Simulation summary

non-crystalline TiO2, reaction Ti-O + NH3 → Ti-NH2 + H-O of one molecule with one Ti-O bond, one scissile bond of 1.92 Å selected for a low-lying transition state, with 5 O around the target Ti and 3 Ti around the leaving O, whose other bonds are at 105° and 114° to it | PBE0-D3(BJ) on r2SCAN+rVV10 geometries (remark: a learned potential made the glass) | theoretical Γ-point band gap of the cell before the molecule is introduced 4.96 eV | theoretical reactant-state energy gap of the cell at the Gamma point (molecule alongside) 4.94 eV